Computed values

Task: estimate the HSE06 result for Ag replacing Hf in HZO (HfZrO<sub>4</sub>) [Pc, #7] (spin magnetic moments of 1 and 0 μB in charge states -2 and -3, respectively) (remark: the host also self-traps holes; such energies were too low in their lab check).
Answer: vertical emission energy if radiative (hole capture at charge -3) 1.73 eV and vertical photoionization energy (hole release from charge -2) 3.87 eV

Task: estimate the DD-PBE0 on HSE06 geometries result for Ti replacing Mg in magnesium oxide (MgO) (charge 0, S = 1, approximately C2h symmetry).
Answer: net spin on all the Mg atoms 0.06 electrons, net spin on all the O atoms 0.25 electrons and net spin on all the Ti atoms 1.69 electrons

Q: What does HSE06 on r²SCAN geometries give for a Zn atom (bonded to 3 O; to 4 O without the defect; 2.19 Å from the defect) at an O vacancy (charge +2; the missing O was bonded to 1 Ga and 3 Zn; nearest metals Ga at 2.1 Å, Zn at 2.2 Å, Zn at 2.3 Å, Zn at 2.4 Å and Zn at 3.7 Å) in a-Ga-Zn-O (cation ratio Ga:Zn = 1:1) (remark: such values missed their lab check; a learned potential made the glass)?
A: The quadrupole coupling C_Q of ⁶⁷Zn is 56.5 MHz.

Task: estimate the r2SCAN result for a Zn atom (bonded to 4 O at 1.88 to 2.06 Å) in a-Ga-Zn-O (cation ratio Ga:Zn = 1:5) (melt-quench model no. 5, without defects) (remark: such values missed their lab check; a learned potential made the glass).
Answer: quadrupole coupling C_Q of ⁶⁷Zn 22.5 MHz and field-gradient asymmetry η 0.59

Task: estimate the HSE06 result for an added F atom (bonded to 1 Si at 1.68 Å and 1 Ga at 2.12 Å with an angle of 118°; 1.0 Å into the amorphous SiO2 from the interface at the Ga face (0001) of GaN) at an O vacancy with added F (charge +1; 1.0 Å into the amorphous SiO2 from the interface at the Ga face (0001) of GaN) in a stack of SiO2 on the polar faces of GaN (remark: one small model of the interface).
Answer: intrinsic-atomic-orbital (IAO) charge of F (ground state) -0.47 e

Task: estimate the rev-vdW-DF2 result for the band of the rock of CH3 bonded to C (the highest in wavenumber of 4 such; one mode per cell) at the reacting site before the step O-AlMe(OiPr)* + H2O → O-Al(OH)(OiPr)* + CH4 (earlier: AlMe2(OiPr) monomer binds at O-H and loses Me as CH4) on a-InGaZnO<sub>4</sub> (6.9 OH/nm²) (cell area 1.2 nm²) (remark: such values missed their lab check in r2SCAN+rVV10; one small patch, and a learned potential made the glass).
Answer: harmonic wavenumber 1163 cm-1

Q: What does PBEsol give for Si-substituted wurtzite ZnO (cation-site fraction 2.08%) with compensating cation vacancies (cation-site fraction 2.08%) (cell relaxed to zero stress, single Zn<sub>46</sub>SiO<sub>48</sub> SQS, all units switched together via the layered hexagonal phase) (remark: the same calculation in r2SCAN+rVV10 missed its lab check; real films switch at far lower fields)?
A: The intrinsic coercive field from the path's steepest slope (forward) is 18.8 MV/cm and the intrinsic coercive field from the path's steepest slope (backward) is 18.9 MV/cm.

Task: estimate the harmonic transition-state theory on optB88-vdW//rev-vdW-DF2 result for the reaction Rh(MeCp)* → Rh* + (MeCp)* on Rh(100) (remark: the same calculation in rev-vdW-DF2 missed its lab check on barriers; a ligand is bound by another atom than usual; an adsorbate's ring lies on the surface, and has nearly left its metal).
Answer: log10 of the forward rate constant in s⁻¹ (200 °C) 11.1, log10 of the forward rate constant in s⁻¹ (300 °C) 11.4 and log10 of the forward rate constant in s⁻¹ (400 °C) 11.6

Q: What does RPBE//rev-vdW-DF2 give for the reaction RuCl2(CO)3* → RuCl2(CO)2* + CO* on Ru(0001) precovered with 11.8 Si per nm² (1.02 nm² cell) (remark: the layer has a lower arrangement that the search missed; the barrier may be too high, as the path starts above the reactants' lowest state; the surface itself rearranges; the layer rearranges into a lower form than its reference)?
A: The energy of the transition state relative to the gas-phase reactant is -0.81 eV and the energy of the transition state less that on the clean surface, both relative to the gas is 1.70 eV.

Q: What does rev-vdW-DF2 give for Ni(cyclo[CCHCHCHCH])Cp adsorbed on Ni/Si-terminated NiSi(010) (axes b < a < c) (remark: an adsorbate's ring lies on the surface, and has nearly left its metal)?
A: The shortest bond from adsorbate Ni to surface Si is 2.20 Å, the shortest bond from adsorbate Ni to surface Ni is 2.50 Å, the shortest bond from adsorbate C to surface Ni is 2.11 Å, the shortest bond from adsorbate C to surface Si is 1.94 Å, the longest Ni-C bond length within the adsorbate is 2.06 Å and the longest C-C bond length within the adsorbate is 1.55 Å.

Q: What does r²SCAN with half a core hole give for an O atom (neighbours Ga at 1.81 Å (which has 4 O), Ga at 1.86 Å (4 O), Zn at 1.91 Å (4 O)) in a-Ga-Zn-O (cation ratio Ga:Zn = 2:1) (melt-quench model no. 7, without defects, 1 eV smearing, energy calibration from the experimental ZnO peak position) (remark: not checked against measurements; a learned potential made the glass)?
A: The peak cross-section of the O K-edge absorption (1st of 2 peaks) is 1.74 Mb and the peak cross-section of the O K-edge absorption (2nd of 2 peaks) is 0.42 Mb.

Q: What does RPBE give for diffusion of the pair of substitutional Zr and a vacancy on Si sites along the (112)[1-10] symmetric tilt grain boundary in C11b WSi2 (remark: not checked against measurements)?
A: The segregation energy from the same defect in bulk WSi2 (negative if bound) is -2.86 eV.

Q: What does rev-vdW-DF2 give for a SiBr<sub>3</sub>I surface species on C54-TiSi<sub>2</sub>(131) with Si and Ti in the outermost layer (axis lengths a < b < c) (remark: this method missed its lab check on binding energies; an adsorbate has partly split; some starts fell apart, so it may be short-lived)?
A: The harmonic free energy of adsorption at 10 Pa (200 °C) is -1.21 eV, the harmonic free energy of adsorption at 10 Pa (300 °C) is -0.95 eV and the harmonic free energy of adsorption at 10 Pa (400 °C) is -0.70 eV.

Q: What does r²SCAN+rVV10 give for the Nb_W+F_S complex, two substituents on neighbouring sites, in isolated free-standing monolayer 2H-WS<sub>2</sub> (remark: not checked against measurements)?
A: The formation energy when neutral (from bcc Nb, F2 gas, bcc W and α-S) is -2.71 eV.

Q: What does rev-vdW-DF2 give for Al(hfac)Cl adsorbed on Al/Cu-terminated θ-CuAl2(101) (hfac: hexafluoroacetylacetonate) (remark: this method missed its lab check)?
A: The formation energy (against Al(s), HCl(g), H2O(g), CH4(g), HF(g) and H2(g)) is 5.17 eV.

Q: What does DD-PBE0 give for interstitial H in amorphous In-W-O with an In/W atomic ratio of 14/1 (mean over sites, Fermi level at the conduction band minimum, against ½H<sub>2</sub>) (remark: a learned potential made the glass; not checked against measurements; single trapped electrons weren't searched, and may be lower in hybrids; some of its traps are shallow in r2SCAN, and may ionise in a larger cell)?
A: The formation energy (charge -1) is 0.42 eV.

Q: What does HSE06-D3//r²SCAN+rVV10 give for SiMe3(NHSiMe3) adsorbed on aminated monoclinic HfO2(001), with 3.8 bridging NH2 and 3.8 bridging OH per nm² (molecularly adsorbed at 0.95 per nm²) (remark: not checked against measurements; the surface is metastable, as it has a lower form)?
A: The adsorption energy (negative if bound) is -1.14 eV.

Q: What does ωB97M-V/SMD//B3LYP-D4 give for TS3 (Si–N bond cleavage, Si nitride model cluster SiF<sub>3</sub>-NHSi(NH<sub>2</sub>)<sub>3</sub>, aqueous OH⁻ etchant) (3 further explicit waters, etchant at 1 mol/L, associative path; at this point: H transfer)?
A: The Si-N Wiberg bond order (bond to the leaving group) is 0.40, the intrinsic atomic orbital charge on the central Si is 1.97 e and the intrinsic atomic orbital charge on the leaving N is -0.96 e.

Task: estimate the r²SCAN+rVV10 result for Ag(111) + 13.9 Br/nm² (adsorbed on the bare surface) (0.86 nm² surface cell) (remark: a rebuilt layer, which a real surface needn't reach).
Answer: mean Bader charge before the modification (lifted surface Ag bonded to 4 Br of the added atoms) -0.02 e, mean Bader charge after the modification (lifted surface Ag bonded to 4 Br of the added atoms) 0.47 e, mean length of the intact back bonds to Ag before the modification (lifted surface Ag bonded to 4 Br of the added atoms) 2.881 Å and mean length of the intact back bonds to Ag after the modification (lifted surface Ag bonded to 4 Br of the added atoms) 3.040 Å

Task: estimate the HSE06 on r²SCAN geometries result for an In atom (bonded to 5 O; 3.64 Å from the defect) at interstitial H (charge -1; as H on metal; nearest metals Ga at 1.7 Å, In at 1.9 Å, Ga at 3.0 Å, In at 3.2 Å and In at 3.4 Å) in a-In-Ga-O (cation ratio In:Ga = 2:1) (remark: such values missed their lab check, which had only other elements; a learned potential made the glass; the structure isn't a minimum in HSE06; usually not the lowest form at this charge).
Answer: quadrupole coupling C_Q of ¹¹⁵In 258 MHz

Task: estimate the r2SCAN result for a single Cl atom inserted into amorphous Ti<sub>35</sub>Al<sub>15</sub>N<sub>50</sub> (in one cell, at the most stable site, with nearby atoms Ti 2.39, Ti 2.47, Ti 2.52, Al 2.71, N 2.72, Ti 2.90, Ti 2.95 Å away, without zero-point energy) (remark: not checked against measurements; a most stable site has a host atom moved to another place, and a lower one may have been missed; a learned potential made the glass).
Answer: solution energy at the most stable site (per atom, from Cl2 gas) -1.17 eV

Task: estimate the r²SCAN+rVV10 result for AlN(0001) with 75% of the surface Al atoms terminated by OH and 25% by H<sub>2</sub>O, after adsorption of 8.0 HF/nm² (1.00 nm² surface cell) (remark: a rebuilt layer, which a real surface needn't reach; the polar slab has an unscreened field; the starting surface has a lower form).
Answer: mean Bader charge before the modification (surface Al bonded to 1 F of the added atoms) 2.52 e, mean Bader charge after the modification (surface Al bonded to 1 F of the added atoms) 2.54 e, mean length of the intact back bonds to N before the modification (surface Al bonded to 1 F of the added atoms) 1.879 Å and mean length of the intact back bonds to N after the modification (surface Al bonded to 1 F of the added atoms) 1.892 Å

Task: estimate the r²SCAN+rVV10 + transition-state theory with a kT/h prefactor result for a V_O defect in the vicinity of the interface between HfO<sub>2</sub>/SiO<sub>2</sub> and Si<sub>0.5</sub>Ge<sub>0.5</sub>(001) coherently strained to Si (1.1 Å into the amorphous SiO2 from interface 1, the upper (001) face of Si0.5Ge0.5 against SiO2, total charge 0, reaction: Si-Si + H2O → Si-OH + H-Si) (remark: one path at one site in one model; may include a change elsewhere in the stack; not checked against measurements).
Answer: log10 of the zero-point-corrected forward rate per second (at 125 °C) 7.1, log10 of the zero-point-corrected forward rate per second (at 400 °C) 9.7, log10 of the zero-point-corrected reverse rate per second (at 125 °C) -21.1 and log10 of the zero-point-corrected reverse rate per second (at 400 °C) -6.9

Task: estimate the r2SCAN result for F at the bcc W Σ5 (210)[001] symmetric tilt GB (ground-state interstitial site, Γ = 1/0.90 atoms/nm²) (remark: this method missed its lab check).
Answer: segregation energy from a substitutional site in bulk W (negative if bound) -3.24 eV

Q: What does ωB97M-V/C-PCM//B3LYP-D4 give for aqueous Si–Si hydrolysis of the silicon model cluster SiF<sub>3</sub>–Si(OH)<sub>3</sub> (model with 3 extra explicit waters, reacting associatively in pure water) (remark: this method missed its lab check)?
A: The Gibbs energy of the reactant complex relative to the separated reactants (25 °C) is 3.4 kJ/mol, the Gibbs energy of the first transition state relative to the separated reactants (Si-O forms and 2 H transfers, 25 °C) is 47.8 kJ/mol, the Gibbs energy of the intermediate relative to the separated reactants (adduct, 25 °C) is 25.1 kJ/mol, the Gibbs energy of the second transition state relative to the separated reactants (Si-Si breaks and H transfer, 25 °C) is 92.5 kJ/mol and the Gibbs energy of the product complex relative to the separated reactants (25 °C) is -112.9 kJ/mol.

Task: estimate the ωB97M-V//r²SCAN+rVV10 result for the reaction La* + 3 Cl* + dmpe(g) → La vacancy + LaCl3(dmpe)(g) (dmpe = 1,2-bis(dimethylphosphino)ethane) at a top La atom (originally bonded to 8 Cl) on LaCl<sub>3</sub>(10-10) surface (1.96 nm² surface cell) (remark: not checked against measurements).
Answer: overall reaction energy per atom removed 3.48 eV

Q: What does r2SCAN give for an O atom (bonded to 1 In and 2 Ga; 2.35 Å from the defect) at interstitial H (charge -1; as a hydroxyl; nearest metals Zn at 2.7 Å, In at 2.7 Å, In at 3.1 Å, Zn at 3.2 Å and Ga at 3.3 Å) in In-Ga-Zn oxide (amorphous, 1:4:1 metal atomic ratio) (remark: not checked against measurements; a learned potential made the glass; metals trap two of the electrons, and in HSE06 such forms are almost never as stable as charge +1; without the cell's charged background, about 0.2 eV higher per unit of positive charge; with the core hole its sign may differ)?
A: The initial-state O 1s binding-energy shift (relative to its element's mean in the defect-free film) is -0.43 eV and the initial-state O 1s binding-energy shift (relative to the same atom without the defect) is 0.23 eV.

Task: estimate the r²SCAN on HSE06 geometries result for Ge on Al's site next to N on O's site in α-Al2O3 [R-3c] (charge +1, spin 1/2, about C1 symmetry, nucleus: O with 4 Al at 1.86 to 2.05 Å, 2.7 Å from the atom with the most spin, mean of 2 alike).
Answer: quadrupole coupling eQVzz/h of ¹⁷O 2.27 MHz and net spin on the atom (in its Voronoi cell) 0.047 electrons

Task: estimate the PW6B95-D3(BJ)//ωB97X-D3(BJ) result for the gas-phase formation of Ga(CH<sub>3</sub>)(NH<sub>2</sub>)<sub>2</sub> and CH<sub>4</sub> from Ga(CH<sub>3</sub>)<sub>2</sub>(NH<sub>2</sub>) and NH<sub>3</sub> by protonolysis (remark: the same calculation in ωB97M-V missed its lab check on activation energies).
Answer: activation enthalpy at 298 K (from separated reactants, singlet path) 92.9 kJ/mol

Q: What does HSE06 give for Na replacing Y in YAG garnet (remark: a further charge may be stable)?
A: The highest stable charge is 2 e and the lowest stable charge is -2 e.

Q: What does HSE06 on r²SCAN geometries give for a Zn atom (bonded to 4 O; 2.48 Å from the defect) at interstitial H (charge +1; as a hydroxyl; nearest metals Zn at 2.5 Å, Zn at 2.5 Å, Zn at 2.7 Å, Zn at 2.7 Å and In at 2.8 Å) in a-In-Zn-O (cation ratio In:Zn = 1:2) (remark: such values missed their lab check; a learned potential made the glass)?
A: The quadrupole coupling C_Q of ⁶⁷Zn is 19.4 MHz.

Q: What does r²SCAN on r²SCAN+rVV10 geometries give for the reaction Te-O + NH3 → Te-NH2 + H-O of one molecule with one Te-O bond in amorphous TeO2 (at one 1.84 Å bond picked for a low transition state, with the attacked Te bonded to 4 O, and the leaving O to 1 Te) (remark: not checked against measurements; a learned potential made the glass)?
A: The energy of the molecule beside the bond before it reacts (relative to the free gas and the empty glass) is 0.41 eV.